Computed values

We ran r2SCAN on rhombohedral IrPd3As8 in R-3, #148 (remark: metallic, and in good metals electrons carry most of the heat) and found that its bulk over shear modulus is 2.32, its longitudinal sound speed is 4.95 km/s, its transverse sound speed is 2.59 km/s, its mean sound speed is 2.89 km/s, its Debye temperature is 328 K and its minimum lattice thermal conductivity is 0.82 W/(m K).